First-principles data

When Hf0.5Zr0.5O2 in space group Pca2₁ (No. 29) (in-plane lattice fixed to the polar phase's (111) plane at -3% biaxial strain, most stable orientation of this phase, one Hf16Zr16O64 special quasirandom structure) is calculated with HSE06 on r2SCAN+rVV10 geometries (remark: not checked against measurements), the energy relative to the polar o-phase (Pca2_1) film is -0.9 meV per formula unit. When thermally driven Ru ALD on the Ru(0001) substrate from the acetylacetonate precursor Ru(acac)2(CO)2 with subsequent O2 and final H2 doses (doses: 10 Pa for 2 s then 100 Pa for 10 s then 100 Pa for 10 s, with 5 s purges, acac: acetylacetonate) is calculated with a mean-field microkinetic model on optB88-vdW//rev-vdW-DF2 (worse than guessing on published processes) (remark: this model missed its lab check; the model has no sink for the precursor's carbon, so any that stays limits growth; no sign that the precursor is stable), the highest temperature of the ALD window, scanned from 50 to 400 °C is 400 °C. We ran transition-state theory on r2SCAN+rVV10 on tetrakis(dimethylamido)hafnium adsorbed on a full inhibitor layer of bis(dimethylamino)dimethylsilane (bound by SiMe2(NMe2)2 → SiC6H17N2* + ½ H2; 1.2 per nm²), less one molecule per cell, on bare (111) face of platinum (1.67 nm² slab cell, gas phase at 10 Pa) (remark: not checked against measurements; with estimated vibrations) and found that its log10(equilibrium coverage) of the molecularly adsorbed species at 250 °C, as a fraction of sites and with reactions neglected is 0.0. When the reaction MoOCl3* → MoOCl2* + Cl* on Si-terminated tetragonal MoSi2(112) is calculated with rev-vdW-DF2 (remark: this method missed its lab check; it probably has a faster way to split), the barrier height from the adsorbed reactant to the transition state is 0.04 eV and the transition-state energy referenced to the vapour-phase reactant is -3.10 eV. We ran r2SCAN meta-GGA on an O atom (bonded to 3 In and 1 Zn; 2.68 Å from the defect) at interstitial H (charge -1; as H on metal; nearest metals In at 1.9 Å, In at 2.0 Å, Zn at 3.1 Å, Zn at 3.2 Å and In at 3.3 Å) in amorphous In-Ga-Zn oxide (In:Ga:Zn = 2:1:2) (remark: such values missed their lab check; a learned potential made the glass; the structure isn't a minimum in HSE06; usually not the lowest form at this charge) and found that its oxygen-17 quadrupolar coupling C_Q is 3.91 MHz and its η (EFG) is 0.10. When H atom transfer from adsorbed C2H6 to the Al-terminated Al3Ti(110) surface, leaving C2H5* is calculated with harmonic transition-state theory on RPBE//rev-vdW-DF2, the log10(kf/s⁻¹) at 200 °C is -6.6, the log10(kf/s⁻¹) at 300 °C is -3.4, the log10(kf/s⁻¹) at 400 °C is -1.2, the log10 of the reverse rate constant in s⁻¹ at 300 °C, per site at unit coverages is 4.1 and the log10 of the reactive sticking probability at 300 °C is -18.0. We ran PBE0-D3(BJ)//ωB97X-D3(BJ) on the gas-phase dissociative ionization e⁻ + SnEtCl2 → SnCl2⁺ + C2H5 + 2 e⁻ (remark: not checked against measurements) and found that its thermochemical reaction threshold ΔE(0 K) is 10.73 eV. We ran LAK on r2SCAN geometries on an O atom (bonded to 4 In; 2.78 Å from the defect) at interstitial H (charge +1; as a hydroxyl; nearest metals In at 2.4 Å, In at 2.6 Å, In at 2.8 Å, In at 2.9 Å and In at 3.4 Å) in amorphous mixed oxide of indium, gallium and zinc in the atomic proportions 3:1:2 (remark: such values missed their lab check; a learned potential made the glass) and found that its oxygen-17 quadrupolar coupling C_Q is 1.64 MHz. We ran r2SCAN+rVV10 on wurtzite AlN with Lu on 41.7% of the cation sites (stress-free, one quasi-random Al28Lu20N48 cell) (remark: not checked against measurements) and found that its a is 3.367 Å and its unit-cell dimension along the c axis is 5.138 Å. When the gas-phase reaction Al(CH3CH(CH2)CH3)2(CH3) → AlH(CH3CH(CH2)CH3)(CH3) + CH3C(CH2)CH3 is calculated with PBE0-D3(BJ) (remark: the same calculation in ωB97M-V missed its lab check on main-group barriers; the saddle lies below the separated products), the ΔH‡_298 (single step) is 97.9 kJ/mol and the entropy of activation at 298 K and 1 bar for a single step is -18 J/(mol K). When the reaction Ti(N(CH3)2)2Cl2* + AlH(CH3)2* → Ti(N(CH3)2)2Cl* + AlH(CH3)2Cl* on Al-terminated γ-TiAl(110) is calculated with r2SCAN+rVV10//rev-vdW-DF2 (remark: this method puts whole depositions too far uphill; a bond is so stretched that an adsorbate may be little more than its pieces; the slab's lower magnetic state isn't used), the ΔrE for separately adsorbed species is 0.06 eV. When Ga replacing Si in beta-Si3N4 (net spin moment: 1 μB for charge 0, 0 μB for charge -1) is calculated with r2SCAN meta-GGA (remark: from an extrapolated curve; such values missed their lab check), the reorganisation energy λ for q = 0, starting at the q = -1 equilibrium geometry is 0.43 eV and the mean number of phonons emitted (Huang–Rhys factor) on relaxing in charge state 0 from the charge -1 geometry is 7.4. We ran r2SCAN+rVV10//rev-vdW-DF2 on SiHI3 adsorbed on Si-terminated CoSi2(111) (remark: the same calculation in rev-vdW-DF2 missed its lab check) and found that its E_ads (negative if bound) is -0.66 eV and its ΔE_form with HI, SiH4 and H2 gases as the energy reference is -2.77 eV. When the post-reactive complex for HF + Si(OCH3)(OSiH3)3 → CH3OH + SiF(OSiH3)3 (gas phase) (singlet; second reactant: a molecular model of a methoxy group; surface modeled: silica) is calculated with PW6B95-D3(BJ)//ωB97X-D3(BJ) (remark: not checked against measurements), the enthalpy change from the free reactants at 298 K is -67.6 kJ/mol. We ran ωB97M-V//PBE0-D3(BJ) on the gas-phase reaction SiMe(NH2)3 → SiMe(NH2)2 + NH2 (remark: not checked against measurements) and found that its BDE at 298 K is 474.5 kJ/mol, its reaction Gibbs free energy at 298 K and 1 bar is 420 kJ/mol, its reaction Gibbs free energy at 500 K and 1 bar is 383 kJ/mol and its reaction Gibbs free energy at 700 K and 1 bar is 348 kJ/mol. We ran r2SCAN+rVV10 on Mo-site Ru in free-standing 2H-MoS2 single layer and found that its favored charge state with the Fermi energy at the gap centre is 0.00 e.